Simulation summary

Crystal & Space group & System & Functional & Smallest direct quasiparticle gap from G0W0 on top of HSE06 [eV] & E$_{g}$^dir − E$_{g}$ (HSE06+G0W0) [eV] \\
\hline
AgGaS$_{3}$Zn & Cm, no. 8 & start: HSE06 & G₀W₀@HSE06 & 2.41 & 0.04 \\
HfSe$_{3}$ & P2$_{1}$/m, no. 11 & start: HSE06 & G₀W₀@HSE06 & 1.41 & 0.41 \\